Calculated properties

## LaN(100) [Fm-3m]/GaAs(100) [F-43m] heterointerface
r2SCAN+rVV10 with HSE06 band edges results
barrier height for holes going from LaN to GaAs: -0.818 eV
barrier height for electrons going from GaAs to LaN: -1.48 eV

## Cu–In2AsP(001) interface
r2SCAN with HSE06 band edges results
remark: this method failed a lab check: a barrier's change between two contacts on one III–V crystal; this method failed a lab check: a barrier's change between two nitrides or other such compounds on Si or Ge
Schottky barrier Φn: -0.000389 eV
Schottky barrier Φp: 0.751 eV